## Mg₁₅OsBr₆Cl₂₆ [C2/m]
r2SCAN+rVV10 results
cell volume per atom: 22.6 Å3/atom